Simulation summary

[HSE06 on r2SCAN geometries] amorphous InGaZnO4 of low density (4.75 g/cm³), O atom (bonded to 1 In and 2 Ga; 2.83 Å from the defect) at an O vacancy (charge 0; the missing O was bonded to 3 In and 1 Ga; nearest metals In at 2.0 Å, Ga at 2.0 Å, In at 2.2 Å, In at 2.5 Å and Zn at 3.5 Å) (remark: such values missed their lab check; a learned potential made the glass): oxygen-17 quadrupolar coupling C_Q = 4.56 MHz